First-principles data

Calculations on ZnB2GeO6 (R-3) with AM05 yield an electron effective mass of 0.65 m_e.

Calculations on Hf4Se4TeS3 (P3m1) with r²SCAN+D3(BJ) yield an electron effective mass of 0.42 m_e.

With DFT-LDA, we obtain for PtCs2F4Cl2 (I4/mmm) an electron effective mass of 0.84 m_e.

Calculations on Zn3Mg3S5Se (P3m1) with r2SCAN meta-GGA yield an electron effective mass of 0.22 m_e.